Simulation summary

derived from a search for surface states (r2SCAN) predicts that Ba2(SO4)2·H2O (P31) (remark: may differ on a face or cut of like energy) has a fraction of the bulk semilocal band gap retained at the surface of 92 %.